[DFT-r2SCAN] GeSe4Sn3 (#139): calculated energy gap = 0.0 eV
[PBE+D3(BJ)] MoS8Sn2W (#25): volume = 20 A^3/atom
[r²SCAN+D3(BJ)] Ga3InTe4 (#156): mass per unit volume = 5.466 g/cc, mean nearest-neighbor separation = 2.614 Å, unit-cell edge length a = 4.128 Å, length of lattice vector c = 34.36 Å, average nearest-neighbor distance at the 3-coordinate Te site = 2.713 Å
[LDA (VWN)] Ge3Se3SnTe (#6), strained +5.4% in shear between [100] and [010]: calculated lowest direct bandgap = 0.411 eV
[DFT (LDA)] F4MgZn (#65): volume = 11 A^3/atom
[DFT-r2SCAN] L12 Pt3Zn (Pm-3m): electronic DOS in a window of about ±0.2 eV centered on the Fermi energy = 0.958 states/eV per atom, mean magnitude of the group velocity on the Fermi surface = 3.981 10⁵ m/s
[DFT-PBEsol] CaO6Sn2Sr (#123): lowest optical-branch frequency at the BZ center (negative for an imaginary mode) = -127.2 1/cm
[DFT-PBE] Al2InN4Sc (#82) (remark: without LO-TO splitting): highest Γ-point phonon frequency = 659 1/cm